First-principles data

At the DFT-LDA level, ZnAlGaO4 [Imma] (remark: doubtful: it includes the strain energy of another functional's geometry) shows a mixing enthalpy with respect to Fd-3m ZnGa2O4 and Fd-3m ZnAl2O4 of 7.445 meV/atom.